DFT results

## diamond cubic silicon, Ga_Si–Zn_Si center, charge 0, spin 1/2, about Cs symmetry, nucleus: Si with 4 Si at 2.35 to 2.36 Å, 2.35 Å from the atom with the most spin, mean of 2 alike
HSE06 results
remark: probably depends on the cell's size; the isotropic part lacks core polarization
isotropic part of the ²⁹Si hyperfine tensor: -1.09 MHz
b(²⁹Si) (A∥ = a + 2b): -4.27 MHz

## 4H-silicon carbide in P63mc, Zn_Si defect, 4H polytype, charge -1, spin 1/2, on the hexagonal site of Si, about Cs symmetry, nucleus: Si with 4 C at 1.85 to 1.89 Å, 1.85 Å from the atom with the most spin
PBEsol on HSE06 geometries results
remark: a mean over unlike nuclei or directions; the isotropic part lacks core polarization
isotropic part of the ²⁹Si hyperfine tensor: 14.5 MHz
b(²⁹Si) (A∥ = a + 2b): -0.13 MHz